DFT results

formula; space group; case; theory; result
Nb3Mn8Ir; P3m1, trigonal; -; r2SCAN; "unit-cell parameter a 4.724 Å; unit-cell parameter c 7.781 Å"
BaLa2RuO6; R-3, rhombohedral; -; r2SCAN; "unit-cell parameter a 6.292 Å; unit-cell parameter c 13.93 Å"
Rb2VAs2; Ibam, orthorhombic; Cr incorporated on the vanadium sublattice, substituted fraction x = 1/6; r2SCAN; "unit-cell parameter a 7.493 Å; b-axis length 13.89 Å; unit-cell parameter c 6.296 Å; ⟨d⟩ from the doped site to its 4 NNs 2.430 Å; change in cell volume per atom -0.229 %"
AgInSe2O8; C2/m, monoclinic; N incorporated on the O sublattice (site 2 of 3), substituted fraction x = 1/32; HSE06; "unit-cell parameter a 8.650 Å; b-axis length 5.598 Å; unit-cell parameter c 7.794 Å; mean distance between the dopant and the closest atom 1.701 Å; change in cell volume per atom 0.543 %"
V3Ir4Al8; Pm-3m; -; r2SCAN; unit-cell parameter a 6.011 Å
ordered Ta0.5Nb0.5MoC; P3m1, trigonal; -; r2SCAN; "unit-cell parameter a 3.098 Å; unit-cell parameter c 9.518 Å"
Ga2AlN3; P-4m2, tetragonal; -; r2SCAN; "unit-cell parameter a 3.153 Å; unit-cell parameter c 13.34 Å"
Sr3LaPd4; P4/mmm; -; r2SCAN; "unit-cell parameter a 3.710 Å; unit-cell parameter c 14.78 Å"
CoNiCu4; Cm; -; PBEsol; "unit-cell parameter a 9.349 Å; b-axis length 2.460 Å; unit-cell parameter c 5.948 Å; crystallographic density D_x 9.353 g/cm^3; average nearest-neighbor distance ⟨d_NN⟩ 2.442 Å; conventional-cell β 105.2 deg"
Hf2Ge; I4/mcm, tetragonal; K incorporated on the Hf sublattice, substituted fraction x = 1/16; r2SCAN; "unit-cell parameter a 6.651 Å; unit-cell parameter c 5.349 Å; ⟨d⟩ from the doped site to its 15 NNs 3.298 Å; change in cell volume per atom 2.714 %"
Hf3Mn2Ag; P4/mmm, tetragonal; Zn incorporated on the Ag sublattice, substituted fraction x = 1/4; r2SCAN; "unit-cell parameter a 3.167 Å; unit-cell parameter c 10.04 Å; ⟨d⟩ from the doped site to its 14 NNs 3.085 Å; change in cell volume per atom -0.776 %"
baddeleyite-type TiO2; -; Sb incorporated on the Ti sublattice, substituted fraction x = 1/8; r2SCAN; "unit-cell parameter a 4.854 Å; b-axis length 4.888 Å; unit-cell parameter c 5.093 Å; ⟨d⟩ from the doped site to its 7 NNs 2.066 Å; change in cell volume per atom 2.628 %"